At the r²SCAN+rVV10 shifted to the HSE06 gap level, hexagonal LaKS$_{2}$ (P6$_{3}$/mmc) shows a photon energy hν at the 1 per micron onset of direct absorption of 3.73 eV, a calculated offset of the absorption onset above the band gap of 0.29 eV, a photon energy hν at the 10 per micron onset of direct absorption of 3.85 eV, an optical absorption coefficient for vertical transitions at a wavelength of 589 nm of 0.00 per μm and a theoretical maximum power conversion efficiency of a 0.5 μm thick solar cell from direct absorption of 0.4 %.
At the r²SCAN+rVV10 shifted to the HSE06 gap level, monoclinic C$_{17}$H$_{18}$O$_{2}$ (P2$_{1}$) shows a photon energy hν at the 1 per micron onset of direct absorption of 4.46 eV, a calculated offset of the absorption onset above the band gap of 0.04 eV, a photon energy hν at the 10 per micron onset of direct absorption of 5.08 eV, an optical absorption coefficient for vertical transitions at a wavelength of 589 nm of 0.00 per μm and a theoretical maximum power conversion efficiency of a 0.5 μm thick solar cell from direct absorption of 0.0 %.
According to r²SCAN+U shifted to the HSE06 gap, triclinic KNiH$_{9}$C$_{2}$O$_{10}$ (P-1) has a photon energy hν at the 1 per micron onset of direct absorption of 6.34 eV, a calculated offset of the absorption onset above the band gap of 0.43 eV, a photon energy hν at the 10 per micron onset of direct absorption of 7.64 eV, an optical absorption coefficient for vertical transitions at a wavelength of 589 nm of 0.00 per μm and a theoretical maximum power conversion efficiency of a 0.5 μm thick solar cell from direct absorption of 0.0 %.
At the r²SCAN+U shifted to the HSE06 gap level, orthorhombic LiVO$_{5}$P shows a photon energy hν at the 1 per micron onset of direct absorption of 3.72 eV, a calculated offset of the absorption onset above the band gap of 0.32 eV, a photon energy hν at the 10 per micron onset of direct absorption of 5.11 eV, an optical absorption coefficient for vertical transitions at a wavelength of 589 nm of 0.00 per μm and a theoretical maximum power conversion efficiency of a 0.5 μm thick solar cell from direct absorption of 0.7 %.
According to r²SCAN shifted to the HSE06 gap, monoclinic CsSO$_{3}$Cl (P2$_{1}$/c) has a photon energy hν at the 1 per micron onset of direct absorption of 6.34 eV, a calculated offset of the absorption onset above the band gap of 0.11 eV, a photon energy hν at the 10 per micron onset of direct absorption of 6.93 eV, an optical absorption coefficient for vertical transitions at a wavelength of 589 nm of 0.00 per μm and a theoretical maximum power conversion efficiency of a 0.5 μm thick solar cell from direct absorption of 0.0 %.
According to r²SCAN+U shifted to the HSE06 gap, K6Na2MnW6O24·12H2O (R-3m) has a photon energy hν at the 1 per micron onset of direct absorption of 4.03 eV, a calculated offset of the absorption onset above the band gap of 0.02 eV, a photon energy hν at the 10 per micron onset of direct absorption of 4.05 eV, an optical absorption coefficient for vertical transitions at a wavelength of 589 nm of 0.00 per μm and a theoretical maximum power conversion efficiency of a 0.5 μm thick solar cell from direct absorption of 0.0 %.
At the r²SCAN+U shifted to the HSE06 gap level, tetragonal CrGaTeO$_{6}$ (P4$_{2}$nm) shows a photon energy hν at the 1 per micron onset of direct absorption of 4.27 eV, a calculated offset of the absorption onset above the band gap of 0.70 eV, a photon energy hν at the 10 per micron onset of direct absorption of 5.05 eV, an optical absorption coefficient for vertical transitions at a wavelength of 589 nm of 0.00 per μm and a theoretical maximum power conversion efficiency of a 0.5 μm thick solar cell from direct absorption of 0.0 %.
At the r²SCAN+U+rVV10 shifted to the HSE06 gap level, tetragonal Mn$_{2}$Rb$_{3}$Cl$_{7}$ (I4/mmm) shows a photon energy hν at the 1 per micron onset of direct absorption of 5.63 eV, a calculated offset of the absorption onset above the band gap of 0.18 eV, a photon energy hν at the 10 per micron onset of direct absorption of 5.77 eV, an optical absorption coefficient for vertical transitions at a wavelength of 589 nm of 0.00 per μm and a theoretical maximum power conversion efficiency of a 0.5 μm thick solar cell from direct absorption of 0.0 %.
According to r²SCAN+rVV10 shifted to the HSE06 gap, triclinic AlPSe$_{2}$S$_{2}$ (P1) has a photon energy hν at the 1 per micron onset of direct absorption of 3.27 eV, a calculated offset of the absorption onset above the band gap of 0.68 eV, a photon energy hν at the 10 per micron onset of direct absorption of 4.08 eV, an optical absorption coefficient for vertical transitions at a wavelength of 589 nm of 0.00 per μm and a theoretical maximum power conversion efficiency of a 0.5 μm thick solar cell from direct absorption of 2.1 %.
According to r²SCAN+U+rVV10 shifted to the HSE06 gap, triclinic Mn$_{3}$ZnO$_{10}$ (P-1) has a photon energy hν at the 1 per micron onset of direct absorption of 3.69 eV, a calculated offset of the absorption onset above the band gap of 0.02 eV, a photon energy hν at the 10 per micron onset of direct absorption of 4.40 eV, an optical absorption coefficient for vertical transitions at a wavelength of 589 nm of 0.00 per μm and a theoretical maximum power conversion efficiency of a 0.5 μm thick solar cell from direct absorption of 0.5 %.
At the r²SCAN+rVV10 shifted to the HSE06 gap level, monoclinic ZnAcKS$_{3}$ (P2$_{1}$/m) shows a photon energy hν at the 1 per micron onset of direct absorption of 3.77 eV, a calculated offset of the absorption onset above the band gap of 0.17 eV, a photon energy hν at the 10 per micron onset of direct absorption of 4.34 eV, an optical absorption coefficient for vertical transitions at a wavelength of 589 nm of 0.00 per μm and a theoretical maximum power conversion efficiency of a 0.5 μm thick solar cell from direct absorption of 0.4 %.
According to r²SCAN shifted to the HSE06 gap, tetragonal AlKF$_{4}$ (P4/mbm) has a photon energy hν at the 1 per micron onset of direct absorption of 9.99 eV, a calculated offset of the absorption onset above the band gap of 0.45 eV, a photon energy hν at the 10 per micron onset of direct absorption of 10.57 eV, an optical absorption coefficient for vertical transitions at a wavelength of 589 nm of 0.00 per μm and a theoretical maximum power conversion efficiency of a 0.5 μm thick solar cell from direct absorption of 0.0 %.
At the r²SCAN+rVV10 shifted to the HSE06 gap level, C4H14I6N2Pb (P21/c) shows a photon energy hν at the 1 per micron onset of direct absorption of 2.86 eV, a calculated offset of the absorption onset above the band gap of 0.04 eV, a photon energy hν at the 10 per micron onset of direct absorption of 3.39 eV, an optical absorption coefficient for vertical transitions at a wavelength of 589 nm of 0.00 per μm and a theoretical maximum power conversion efficiency of a 0.5 μm thick solar cell from direct absorption of 6.3 %.
According to r²SCAN+rVV10 shifted to the HSE06 gap, monoclinic PuTl$_{4}$Cl$_{7}$ (C2/m) has a photon energy hν at the 1 per micron onset of direct absorption of 5.32 eV, a calculated offset of the absorption onset above the band gap of 1.68 eV, a photon energy hν at the 10 per micron onset of direct absorption of 5.99 eV, an optical absorption coefficient for vertical transitions at a wavelength of 589 nm of 0.00 per μm and a theoretical maximum power conversion efficiency of a 0.5 μm thick solar cell from direct absorption of 0.0 %.
According to r²SCAN+rVV10 shifted to the HSE06 gap, monoclinic C$_{18}$H$_{20}$N$_{2}$O$_{6}$S$_{2}$ (C2) has a photon energy hν at the 1 per micron onset of direct absorption of 4.45 eV, a calculated offset of the absorption onset above the band gap of 0.29 eV, a photon energy hν at the 10 per micron onset of direct absorption of 5.46 eV, an optical absorption coefficient for vertical transitions at a wavelength of 589 nm of 0.00 per μm and a theoretical maximum power conversion efficiency of a 0.5 μm thick solar cell from direct absorption of 0.0 %.
According to r²SCAN shifted to the HSE06 gap, trigonal PtBaTeO$_{6}$ (P312) has a photon energy hν at the 1 per micron onset of direct absorption of 4.06 eV, a calculated offset of the absorption onset above the band gap of 0.10 eV, a photon energy hν at the 10 per micron onset of direct absorption of 4.28 eV, an optical absorption coefficient for vertical transitions at a wavelength of 589 nm of 0.00 per μm and a theoretical maximum power conversion efficiency of a 0.5 μm thick solar cell from direct absorption of 0.0 %.